Simulation summary

rhombohedral potassium hexafluoroarsenate (No. 148); DFT (r2SCAN); As–F nearest-neighbor distance 1.74 Å; K–F nearest-neighbor distance 2.86 Å